Simulation summary

r²SCAN run on GaVO4 (space group F-43m) finished: formation energy per atom = -2.29 eV per atom
HSE run on La2RuPd (space group Amm2) finished: formation energy per atom = -0.59 eV per atom
HSE run on ZnInAlSe2S2 (space group C2) finished: formation energy per atom = -0.91 eV per atom
PBEsol+D3(BJ) run on caesium calcium chloride (space group P4/mbm) finished: formation energy per atom = -2.74 eV per atom
PET-MAD-S 1.6 (machine-learned potential) run on Zr3Cu4Si2 (space group P-62m) finished: formation energy per atom = -0.56 eV per atom
MS-B86bl run on SnSi2CGe2 (space group I-4m2) finished: formation energy per atom = 0.44 eV per atom
GGA-PBEsol run on KMg4PAs2 (space group P4/mmm) finished: formation energy per atom = -0.62 eV per atom
GGA-PBEsol run on ZrNiP (space group P6_3/mmc) finished: formation energy per atom = -1.25 eV per atom
RPA@PBEsol run on Mn2FeGe (space group F-43m) (remark: doubtful: it includes the strain energy of another functional's geometry) finished: formation energy per atom = -0.14 eV per atom
HSE run on BaInAlGe2 (space group P3m1) finished: formation energy per atom = -0.39 eV per atom
HSE run on Mg3Cd2HgTe6 (space group P3m1) finished: formation energy per atom = -0.77 eV per atom
r²SCAN run on La5ScRh2Zn4 (space group I4mm) finished: formation energy per atom = -0.44 eV per atom
r²SCAN run on SrPbSO6 (space group P312) finished: formation energy per atom = -1.44 eV per atom
GGA-PBEsol run on CdPbSe2 (space group C2/m) finished: formation energy per atom = -0.50 eV per atom
GGA-PBEsol run on xenotime yttrium orthophosphate finished: formation energy per atom = -3.12 eV per atom
PBEsol+D3(BJ) run on NaCa2PO (space group P4/mmm) (remark: doubtful: it includes the strain energy of another functional's geometry) finished: formation energy per atom = -1.73 eV per atom
GGA-PBEsol run on Ge5Si2C (space group P3m1) finished: formation energy per atom = 0.28 eV per atom
MACE-MPA-0 (machine-learned potential) run on YTi2 (space group R-3m) finished: formation energy per atom = 0.26 eV per atom
rMS-RPBEl run on NbZn2Si (space group P4/mmm) finished: formation energy per atom = -0.14 eV per atom
GGA-PBEsol run on Zr5In3 (space group Cmmm) finished: formation energy per atom = -0.30 eV per atom
r²SCAN+D3(BJ) run on BiInSb2S6 (space group R3m) finished: formation energy per atom = -0.48 eV per atom
GGA-PBEsol run on Cu2CdSiS2Te2 (space group C2) finished: formation energy per atom = -0.31 eV per atom
MACE-MPA-0 (machine-learned potential) run on BaMgAu2Zn (space group I-4m2) finished: formation energy per atom = -0.57 eV per atom
RPA@r²SCAN run on half-Heusler TiIrAs (space group F-43m) finished: formation energy per atom = -0.85 eV per atom